BaZn5 in Cmcm, No. 63; r2SCAN+rVV10; particle elongation (Gibbs–Wulff construction) 1.06; flatness of the minimum-surface-energy crystal shape 1.02; area fraction of the dominant facet family in the Wulff shape 30 %; Wulff-averaged surface energy 1.04 J m⁻²; formation energy of a 5 nm nanoparticle -0.102 eV/atom; sphericity Ψ of the equilibrium particle shape 0.95
Ti3Se3S in P6_3/m, No. 176; r2SCAN+rVV10; particle elongation (Gibbs–Wulff construction) 1; flatness of the minimum-surface-energy crystal shape 1.022; Wulff-averaged surface energy 0.91 J m⁻²; formation energy of a 5 nm nanoparticle -1.333 eV/atom; sphericity Ψ of the equilibrium particle shape 0.96
NbNiB2 in Pnma, No. 62; r2SCAN; particle elongation (Gibbs–Wulff construction) 1.03; flatness of the minimum-surface-energy crystal shape 1.04; area fraction of the dominant facet family in the Wulff shape 29 %; Wulff-averaged surface energy 2.978 J m⁻²; formation energy of a 5 nm nanoparticle -0.446 eV/atom; sphericity Ψ of the equilibrium particle shape 0.95
Ti6In2O in C2/m, No. 12; r2SCAN; particle elongation (Gibbs–Wulff construction) 1.11; flatness of the minimum-surface-energy crystal shape 1.003; area fraction of the dominant facet family in the Wulff shape 23 %; Wulff-averaged surface energy 1.67 J m⁻²; formation energy of a 5 nm nanoparticle -0.621 eV/atom; sphericity Ψ of the equilibrium particle shape 0.92
Hf7N8 in P-1; r2SCAN; particle elongation (Gibbs–Wulff construction) 1.01; flatness of the minimum-surface-energy crystal shape 1.04; area fraction of the dominant facet family in the Wulff shape 31 %; Wulff-averaged surface energy 1.651 J m⁻²; formation energy of a 5 nm nanoparticle -1.757 eV/atom; sphericity Ψ of the equilibrium particle shape 0.83
Hf2Zr2C3 in C2/m; r2SCAN; particle elongation (Gibbs–Wulff construction) 1; flatness of the minimum-surface-energy crystal shape 1.09; area fraction of the dominant facet family in the Wulff shape 59 %; Wulff-averaged surface energy 1.96 J m⁻²; formation energy of a 5 nm nanoparticle -0.691 eV/atom; sphericity Ψ of the equilibrium particle shape 0.84
V3WAl2C2 in P3m1; r2SCAN; particle elongation (Gibbs–Wulff construction) 1.15; flatness of the minimum-surface-energy crystal shape 1; area fraction of the dominant facet family in the Wulff shape 46 %; Wulff-averaged surface energy 2.43 J m⁻²; formation energy of a 5 nm nanoparticle -0.216 eV/atom; sphericity Ψ of the equilibrium particle shape 0.92
Sc2RuAl3 in P6_3/mmc, No. 194; r2SCAN; particle elongation (Gibbs–Wulff construction) 1.26; flatness of the minimum-surface-energy crystal shape 1; area fraction of the dominant facet family in the Wulff shape 36 %; Wulff-averaged surface energy 1.67 J m⁻²; formation energy of a 5 nm nanoparticle -0.474 eV/atom; sphericity Ψ of the equilibrium particle shape 0.96